Simulation summary

Crystal, Space group, Case, Method, Remark, Result, measured
CuMg4Pd5, "P4/mmm, tetragonal", -, optB88-vdW, -, electronic DOS in a window of about ±0.2 eV centered on the Fermi energy 0.286 states/eV per atom, -
Pd4Au4Ag, I4/mmm, "(100) surface, 4.2 Å film", EAM (force field), -, surface energy 1.52 J/m2, -
TaZn3 (10-11), "P6_3/mmc, hexagonal", 9.4 Å slab, HISS, doubtful: it includes the strain energy of another functional's geometry, surface energy 2.40 J/m2, -
AlN, P42/mnm, "Ga substituting for Al, 1 in 32", BEEF-vdW, -, theoretical width of the largest electronic gap close to E_F 3.835 eV; theoretical E_LUMO − E_HOMO 3.835 eV, "undoped AlN (2H, P63mc): band gap 6.2 eV (300 K)"
AgCl7Rb2, "C2/m, monoclinic", -, DFT (PBEsol), -, cell volume per atom 29.3 Å³/atom, -
CaSSeSr, "R3m, rhombohedral", -, GW (G₀W₀@r2SCAN), -, theoretical width of the largest electronic gap close to E_F 3.864 eV; theoretical E_LUMO − E_HOMO 3.864 eV, -
Ge3Pt4TaY2, "C222, orthorhombic", -, r2SCAN meta-GGA, -, a-axis lattice constant 5.838 Å; length of lattice vector b 5.907 Å; length of lattice vector c 10.85 Å, -
Co2Hf3Ni4Si6, "C2/m, monoclinic", "V_Si[0] defect (site 1 of 3), 45-atom cell, μ_i = μ_i(pure element)", SevenNet-0 (machine-learned potential), -, energy of formation 2.32 eV, -
Co2FeNi2, "P-1, triclinic", -, r2SCAN meta-GGA, -, electronic DOS in a window of about ±0.4 eV centered on the Fermi energy 0.902 states/eV per atom; spin polarization P close to the Fermi level -71.15 %; maximum site-projected spin moment 2.827 Bohr magnetons, -
C2Ge3Si3Sn2, "C2, monoclinic", "Sb_Sn defect, sublattice concentration 1/6", HSE06 hybrid DFT, doubtful: it includes the strain energy of another functional's geometry, ΔE_sub 0.65 eV, -
Ge2LaNiRu (100), "I-4m2, tetragonal", 10.2 Å slab, optB88-vdW, -, electronic DOS in a window of about ±0.2 eV centered on the Fermi energy 0.469 states/eV per atom, -
AgAl3Mn2 (101), "P4/mmm, tetragonal", 10.7 Å slab, MS-B86bl, doubtful: it includes the strain energy of another functional's geometry, surface energy 1.58 J/m2, -
K2SrZn2S4, C2/m, "(010) surface, 6.0 Å film", r2SCAN meta-GGA, -, surface energy 0.58 J/m2, -
Au4Ga2In (10-11), "R-3m, rhombohedral", 7.3 Å slab, HSE06 hybrid DFT, doubtful: it includes the strain energy of another functional's geometry, surface energy 0.52 J/m2, -
PtSr3, "P312, trigonal", "La_Sr defect, sublattice concentration 1/18", r2SCAN meta-GGA, -, a-axis lattice constant 7.427 Å; length of lattice vector c 7.083 Å; mean dopant–neighbour distance over the 2 closest atoms 2.790 Å; volume change per atom -0.645 %, -
C5Hf2Ti6, "Cm, monoclinic", "V_Hf[0] defect (3-fold site), simulation box of 26 atoms", r2SCAN meta-GGA, -, average outward displacement of the defect's nearest neighbors 0.058 Å; maximum change in position of a host atom 0.099 Å, -
Mg2Y3CrS8, R-3m, "neutral Mg vacancy, 28-atom cell, from the pure elements", SevenNet-l3i5 (machine-learned potential), -, energy of formation 4.06 eV, -
Pt2Ni2Cu2Al9, P-3m1, "Sn substituting for Al (next to 6 Ni), 1 in 27", HSE06 hybrid DFT, -, ΔE_sub 0.96 eV, -
Rh2Ta, -, "(001)-oriented film, ~12 Å thick, outermost Rh replaced by Ni", DFT (PBEsol), -, vacuum work function 3.91 eV, -
S4ScTl5, "C2/m, monoclinic", "2D form, 1 layer thick", rVV10, doubtful: the gap is so narrow that the bands may be inverted, electron band mass 0.27 m_0, -
CdMg3S6Zn2, "R3m, rhombohedral", "P_S defect (site 5 of 6), sublattice concentration 1/18", HSE06 hybrid DFT, doubtful, total spin moment per cell 0.000 Bohr magnetons; maximum site-projected spin moment 0.000 Bohr magnetons, -
CdI2-type calcium iodide, "P-3m1, trigonal", "2D form, 4 monolayers", r2SCAN+D3(BJ)-ATM, -, energy of cleavage 0.15 J/m2, -
In2Se6Zn3, "R3, rhombohedral", -, PET-OMat-S+D3(BJ) (machine-learned potential), -, cell volume per atom 25.3 Å³/atom, -
AgSe2O5, P-1, "Cu substituting for Ag, 1 in 4", HSE06+D3(BJ), doubtful, theoretical width of the largest electronic gap close to E_F 1.662 eV, -
AgAl2Te4, "P-42m, tetragonal", -, WC, -, electronic DOS in a window of about ±0.4 eV centered on the Fermi energy 0.417 states/eV per atom, -
Sc2VAsO8, I-4m2, -, r2SCAN meta-GGA, -, bulk elastic modulus 163 GPa, -
GeN2Sc3, "P6_3/mmc, hexagonal", "O_N defect, sublattice concentration 1/12", r2SCAN meta-GGA, -, a-axis lattice constant 3.224 Å; length of lattice vector c 18.61 Å; mean dopant–neighbour distance over the 6 closest atoms 2.277 Å; volume change per atom -0.183 %, -
theta-aluminum oxide, -, "Re_Al defect (4-fold site), sublattice concentration 1/12", WC, -, total spin moment per cell 2 Bohr magnetons; maximum site-projected spin moment 1.483 Bohr magnetons, -
Co2NiTa, -, "(100)-oriented film, ~9 Å thick, outermost Co replaced by Ir", HSE06 hybrid DFT, -, net spin moment 0.47 Bohr magnetons per atom, -
Ni3Rh2, -, "(001)-oriented film, film thickness ~13 Å, {110}-oriented with respect to the parent cubic axes", vdW-DF-cx, -, net spin moment 0.46 Bohr magnetons per atom, -
La2LuO6Y, "P2_1/c, monoclinic", "Ti_Lu defect, sublattice concentration 1/4", r2SCAN meta-GGA, -, a-axis lattice constant 5.824 Å; length of lattice vector b 6.017 Å; length of lattice vector c 10.18 Å; mean dopant–neighbour distance over the 6 closest atoms 2.099 Å; volume change per atom -1.790 %, -
CdK4P2, "R-3m, rhombohedral", -, PET-OMat-S (machine-learned potential), -, second-order elastic constant C44 5.15 GPa; Poisson's ratio (Voigt–Reuss–Hill average) 0.293; longitudinal sound speed in the polycrystalline material 3.509 km s⁻¹; transverse wave speed c_T in a polycrystalline solid 1.898 km s⁻¹; elastic Debye temperature θ_D 189.6 K, -